We ran TASK on a substitutional Si at the Ga dangling-bond site (three N neighbours) near the interface between SiO2 and the polar faces of Al0.25Ga0.75N (in Al0.25Ga0.75N, 0.5 Å from the metal-polar Al0.25Ga0.75N(0001)/SiO2 interface (no. 1)) (remark: one site in one model; shallow levels aren't counted; a nearby site is lower; a lower state of another sort isn't counted; the carrier is trapped on other atoms nearby) and found that its most stable defect charge state with the Fermi energy at the valence-band maximum of Al0.25Ga0.75N is 2 e and its most stable defect charge when the Fermi energy is at the bottom of the Al0.25Ga0.75N conduction band is -1 e.
We ran HISS on interstitial H near the interface of Al2O3 on Al0.25Ga0.75N(0001) (5.0 Å into the Al0.25Ga0.75N from interface 2, the N face, (000-1), of Al0.25Ga0.75N against Al2O3, bonded to 1 N at charge +1, bonded to 1 Al + 2 Ga at charge -1) (remark: one site in one model; shallow levels aren't counted) and found that its most stable defect charge state with the Fermi energy at the valence-band maximum of Al0.25Ga0.75N is 1 e and its most stable defect charge when the Fermi energy is at the bottom of the Al0.25Ga0.75N conduction band is -1 e.